{"compound": "Ba4Bi2O", "space_group": "I4mm, #107", "method": "HSE06", "calculated band gap [eV]": 1.07}